Simulation summary

We ran r²SCAN+rVV10 on the band of the O-H stretch of OH bonded to Ga and In (one mode per cell) at the reacting site before the step O-H* + O-AlMe2* → (O)2AlMe* + CH4 (earlier: AlMe3 monomer binds at O-H and loses Me as CH4) on OH-terminated amorphous InGaZnO4 (6.9 OH nm⁻²) (A_cell = 1.2 nm²) (remark: such values missed their lab check in r2SCAN+rVV10; one small patch, and a learned potential made the glass; noisy force constants) and found that its ν̃_harm is 3808 cm⁻¹, its anharmonic frequency (Morse estimate) is 3621 cm⁻¹ and its harmonic frequency of the deuterated isotopologue (D replacing H) is 2772 cm⁻¹.

When the V_In–Ga_In complex in bixbyite indium oxide (In sites: CN = 6 to O, d_avg = 2.19 Å, and CN = 6 to O, d_avg = 2.19 Å, M = 1 μB (q = -2), 0 μB (q = -3), metastable at q = -3) is calculated with DD-r²SCAN (remark: one charge is never the lowest (negative U); such values missed their lab check), the E_abs for electron photoemission to the conduction band from q = -3 (vertical) is 2.08 eV.

We ran rev-vdW-DF2 on an ordered monolayer of the thiol C11H22S (R-SH → RS* + H*, R = undec-10-enyl, H* on a surface anion) on unmodified ZrO2(-111) in the monoclinic phase (2.25 × 10¹⁴ molecules/cm², 1 per cell) (remark: this kind of calculation missed its lab check) and found that its monolayer height, measured from the uncoated surface's highest atom to the molecules' highest atom with H omitted is 6.2 Å.

We ran hybrid DFT (HSE06) on an added N atom (bonded to 3 Ge at 1.89 to 2.01 Å; 1.1 Å into the Ge from the interface) at a Ge dangling bond (backed by three Ge) with N in place of the Ge (charge 0; 1.1 Å into the Ge from the interface) in a stack of Ge(001)–Al2O3 interface (remark: one small model of the interface) and found that its ground-state intrinsic atomic orbital (IAO) charge on the nitrogen atom is -0.83 e.

We ran LAK on r²SCAN geometries on an O atom (bonded to 4 In; 3.91 Å from the defect) at interstitial H (charge -1; as H on metal; nearest metals In at 1.7 Å, Ga at 2.7 Å, In at 2.8 Å, Ga at 2.8 Å and Ga at 3.4 Å) in amorphous In-Ga oxide (In:Ga = 1:1) (remark: such values missed their lab check; a learned potential made the glass; usually not the lowest form at this charge) and found that its C_Q(¹⁷O) is -2.39 MHz.

We ran rev-vdW-DF2 on the reaction Ir(acac)3* + O* → Ir(CH3C(O)CC(CH3)O)(acac)2* + OH* on Ir(211) precovered with 5.5 O per nm² (1.82 nm² cell, acac: acetylacetonate) (remark: this method missed its lab check on clean surfaces' barriers; the layer rearranges into a higher form than its reference, and a lower one may exist; the search may have missed a lower arrangement of the layer; the clean surface's cell may differ in width) and found that its transition-state energy relative to that on the clean surface, both referenced to the gas phase is 1.94 eV.

We ran PBEsol on HSE06 geometries on Tc_Al in alpha-alumina (R-3c) (charge 0, spin 1, about C1 symmetry, nucleus: Al with 6 O at 1.85 to 1.99 Å, 3.53 Å from the atom with the most spin) (remark: the isotropic part lacks core polarization) and found that its ²⁷Al Fermi contact coupling A_iso is 8.67 MHz and its ²⁷Al anisotropic hyperfine constant b (A∥ = a + 2b) is 0.92 MHz.

We ran DFT (r2SCAN) on an O atom (bonded to 1 In and 2 Ga; 2.60 Å from the defect) at an O vacancy with one H 3.7 Å away (charge -1; as H on metal; the missing O was bonded to 1 In, 1 Ga and 2 Zn; the metals nearest to the vacant site are Zn at 1.6 Å, In at 2.0 Å, In at 2.2 Å, Zn at 2.3 Å and Ga at 3.0 Å) in amorphous In-Ga-Zn oxide (In:Ga:Zn = 4:2:3) (remark: such values missed their lab check; a learned potential made the glass; it may ionize in a larger cell; metals trap two of the electrons, and in HSE06 such forms are almost never as stable as charge +1) and found that its C_Q(¹⁷O) is 5.12 MHz and its electric-field-gradient (EFG) asymmetry η is 0.39.

When a free-standing (-101) film of 8 cation layers cut from monoclinic (P21/c) HfO2 (with 3 H2O taken up on each face per 35 Å² cell) is calculated with r²SCAN+rVV10 (remark: not checked against measurements), the surface stress f along the 5.18 Å cell axis (f > 0 for tension) is 1.52 N/m, the tension-positive surface stress at right angles to the cell's 5.18 Å side is -0.77 N/m and the absolute off-diagonal component of the surface stress tensor, with one axis along the 5.18 Å cell edge is 0.01 N/m.

When Se on O's site in β-Ga2O3 (C2/m) (on the O site with 3 Ga neighbours at a mean 1.91 Å, net spin 0 μB at charge +2 and 1 μB at charge +1) is calculated with DD-r²SCAN (remark: a lower electronic state was found; one charge is never the lowest (negative U); one vibration describes it poorly; from an extrapolated curve; such barriers missed their lab check, and real ones can be far lower), the classical barrier for electron capture at charge state +2 (configuration-coordinate diagram) is 0.08 eV.

We ran r²SCAN+rVV10//rev-vdW-DF2 on (CH3)3CNH2 on Rh(111) with 7.9 preadsorbed CO per nm² (lateral cell area: 1.01 nm²) (remark: the same calculation in rev-vdW-DF2 missed its lab check on clean surfaces; the slab's lower magnetic state isn't used) and found that its energy of adsorption (negative = exothermic) is -2.17 eV and its ΔΔE_ads vs. clean surface (positive = weaker binding) is -0.50 eV.

We ran HSE06 ΔSCF on r²SCAN geometries on amorphous In-Zn-O with In:Zn = 1:1 (defect-free quenched configuration #6) (remark: such values missed their lab check; a learned potential made the glass) and found that its shift of the mean ΔBE (O 1s − In 3d) from its value in crystalline In2O3 is -0.09 eV and its shift of the mean ΔBE (O 1s − Zn 2p) from its value in crystalline ZnO is -0.54 eV.